Simulation summary

hexagonal boron nitride, pair made of a nitrogen vacancy and a carbon substitutional on nitrogen, at the measured lattice, charge +1, spin 1/2, about Cs symmetry, nucleus: B with 2 N at 1.43 to 1.44 Å and 1 C at 1.51 Å, 1.51 Å from the atom with the most spin; DFT-HSE06; ¹¹B quadrupolar coupling constant CQ 4.18 MHz; quadrupolar asymmetry parameter ηQ 0.27; Voronoi spin population of the atom 0.027 electrons; atomic s spin population ρs (PAW sphere) -0.004 electrons